First-principles data

According to HSE, an I atom occupying a Br lattice site (I_Br) (site 1 of 2) in InSr2KBr6 [R3, #146] (on 1 of 18 sublattice sites) has a substitution energy of 0.6 eV.
According to GGA-PBEsol, La6NO5 [C2/m, #12] has a lowest optical phonon at the zone centre (negative if imaginary) of 108.9 cm⁻¹.